Computed values

crystal, symmetry, method, result
VNa4O4F, "P21, #4", an optimally tuned hybrid (PBE-based), calculated lowest direct band gap minus fundamental band gap from the optimally tuned hybrid 0.03 eV; tuned SR EXX fraction 25.7 %; Wannier spread Ω of the orbital used for tuning 1.00 Å²
Pt2Pd4Eu2B, "Imm2, #44", r2SCAN, volume per atom 16.7 Å³ per atom
ilmenite MnCoO3, -, PBE, volume per atom 9.6 Å³ per atom
ThRb2F6, "P-62m, #189", r2SCAN+rVV10, crystallographic density D_x 5.63 g/cm³; E_coh 5.41 eV per atom